DFT results

[r²SCAN] AuSi29N40 (Pm): atomic volume = 10.6 A^3/atom